First-principles data

Task: estimate the RPBE result for Cl-for-Ti substitution at the (011) twin boundary of C54-TiSi$_2$ (solute density 0.88 per nm², axis labels chosen so that a < b < c) (remark: not checked against measurements).
Answer: segregation energy relative to the equivalent site in bulk TiSi$_2$ (negative if bound), most stable site -1.18 eV